RuInO4 (space group P2_1/c, #14) by MACE-MPA-0 (machine-learned potential) → volume per atom 12.1 Å^3/atom
AZTS (Ag2ZnSnS4) (space group P2, #3) by r²SCAN → volume per atom 23.3 Å^3/atom
PbAs2S4 (space group R-3m) by rev-vdW-DF2 (remark: without LO-TO splitting) → highest phonon wavenumber at q = 0 (without LO–TO splitting) 295 cm^-1
Hg2Cd3S4Te (space group R3m, #160) by r²SCAN → volume per atom 27.5 Å^3/atom
CrMo2O8 (space group P-3m1, #164) by PBEsol+DMFT → maximum long-time d-shell magnetic moment in the paramagnetic phase 1.896 μ_B, highest instantaneous on-site magnetic moment of the d electrons 2.285 μ_B
Ti5Cu6Al (space group Immm, #71), under biaxial strain of -0.8% in the (010) plane by CHGNet 0.3.0 (machine-learned potential) → strain energy 0.177 meV per atom, average in-plane stress (tensile positive) -0.258 GPa
TaTiRh2 (space group P4/mmm, #123) by PET-OMat-S (machine-learned potential) → lowest optical phonon frequency at Γ (imaginary shown as negative) -111.6 cm^-1
Rh5Co (space group P-3m1, #164), under biaxial strain of +1% in the (0001) plane by PBEsol → volume per atom 13.3 Å^3/atom
TaMoSi (space group P-62m, #189) by r²SCAN → near-Fermi-level density of states (DOS, window half-width ≈ 0.2 eV) 0.322 states/eV per atom
ScIn2Al2Sb5 (space group R3m, #160) by PET-OMAD-S (machine-learned potential) → C44 7.60 GPa, isotropic Poisson ratio (VRH) 0.363, polycrystalline longitudinal sound velocity 3.663 km/s, polycrystalline transverse sound velocity 1.697 km/s, Debye temperature from elastic wave velocities 178.7 K
Fe3Si2 (space group R-3m, #166) by SevenNet-l3i5 (machine-learned potential) → volume per atom 12.6 Å^3/atom
VCo2 (space group Immm, #71) by WC → near-Fermi-level density of states (DOS, window half-width ≈ 0.2 eV) 1.414 states/eV per atom, average band velocity magnitude at EF 2.405 10⁵ m/s, spin polarization P close to the Fermi level -36.18 %, maximum spin magnetic moment on a single atom 0.782 μ_B
ordered Fe7Al0.5Ga0.5 (space group Cmmm, #65) by PBEsol → crystallographic density Dx 8.171 g/cc, average nearest-neighbor distance ⟨dNN⟩ 2.417 Å, lattice constant a 5.714 Å, b lattice parameter 7.904 Å, lattice parameter c 7.907 Å, mean distance d_avg of the 8 nearest atoms from the Ga site 2.459 Å
La2NdAg (space group I4/mmm, #139) by PET-OMat-S (machine-learned potential) → polycrystalline shear modulus in the Voigt-Reuss-Hill approximation 17.61 GPa, isotropic Young's modulus in the Voigt–Reuss–Hill (VRH) scheme 44.48 GPa, C11 57.12 GPa, C12 19.24 GPa, C13 24.81 GPa, C33 35.15 GPa
Ag4Ru5 (space group I4/mmm, #139) by MACE-MPA-0 (machine-learned potential) → ΔHf 0.19 eV/atom
C7H13Cl2N (space group P212121), at 1 GPa by PET-OMAD-S+D3(BJ) (machine-learned potential) (remark: without LO-TO splitting) → highest phonon wavenumber at q = 0 (without LO–TO splitting) 3049 cm^-1
Ni4Cu3Zn (space group I4/mmm) by LAK (remark: doubtful: the average over energy may be far from the value at the Fermi level itself, and can even change the other way) → near-Fermi-level density of states (DOS, window half-width ≈ 0.2 eV) 1.179 states/eV per atom
Ti3NbAl8 (space group Cm, #8), +2% axial strain in the [010] direction by r²SCAN → near-Fermi-level density of states (DOS, window half-width ≈ 0.4 eV) 0.407 states/eV per atom, strain energy 3.182 meV per atom, uniaxial stress (+ tensile, − compressive) 3.403 GPa
VCo3B2 (space group P6/mmm, #191) by HSE12s (remark: doubtful: it relaxed to a cell whose proportions differ from the given one's by over 8%) → calculated VBM–CBM gap 0.00 eV
PtPd2Au (space group P4/mmm), +3% biaxial strain in the (001) plane by rMS-RPBEl → volume per atom 15.5 Å^3/atom
In2AlPAs2 (space group P-3m1, #164) by PBEsol → near-Fermi-level density of states (DOS, window half-width ≈ 0.2 eV) 0.482 states/eV per atom
In6AlN3As4 (space group R3m) by vdW-DF → near-Fermi-level density of states (DOS, window half-width ≈ 0.4 eV) 0.327 states/eV per atom
Fe5InAl4 (space group P4/mmm) by PBEsol → volume per atom 12.5 Å^3/atom
ZnRhH6 (space group R-3) by r²SCAN → near-Fermi-level density of states (DOS, window half-width ≈ 0.2 eV) 0.107 states/eV per atom
K3ClBr2 (space group P-3m1, #164) by GW (G₀W₀@HSE06) → calculated minimum vertical band gap 7.630 eV
V2CoNi3 (space group P4/mmm, #123) by PBEsol → near-Fermi-level density of states (DOS, window half-width ≈ 0.2 eV) 1.102 states/eV per atom, spin polarization P close to the Fermi level -28.56 %, maximum spin magnetic moment on a single atom 1.615 μ_B, polycrystalline shear modulus in the Voigt-Reuss-Hill approximation 100.0 GPa, isotropic Young's modulus in the Voigt–Reuss–Hill (VRH) scheme 261.8 GPa, C11 422.4 GPa
Hf3NbO8 (space group Cmmm, #65), +4.5% [010] uniaxial strain, lateral dimensions fixed by PET-MAD-S 1.6 (machine-learned potential) → strain energy 38.29 meV per atom, uniaxial stress (+ tensile, − compressive) 24.81 GPa
Mg2SnCdSe4 (space group C2/m, #12) by PET-OMat-S+D3(BJ) (machine-learned potential) → B0 63 GPa
CsPO2 (space group P3121) by SevenNet-0 (machine-learned potential) → ΔHf -1.83 eV/atom
W4Ag (space group I4/m) by rev-vdW-DF2 → near-Fermi-level density of states (DOS, window half-width ≈ 0.2 eV) 0.779 states/eV per atom
HfV3C3Si (space group R3m, #160) by HSE06 → ΔHf -0.60 eV/atom
C6H6In2F2O4 (space group P-1, #2), at 2 GPa by r²SCAN+D3(BJ) → longest C bond length in the first coordination shell 1.395 Å, volumetric strain -7.235 %